First-principles data

Crystal; Space group; Method; Result
Mg4SnSe3Te2; Cm; SevenNet-0 (machine-learned potential); volume 24.5 Å³/atom
Ag2Pd3Sb; P2/m; MS0; computed band gap 0.00 eV